Calculated properties

Q: What does TPSS give for SrZn$_{5}$P$_{4}$ (space group P$\bar{3}$m1)?
A: The density of states N(E) averaged over approximately E$_{F}$ ± 0.2 eV is 0.097 states/eV per atom.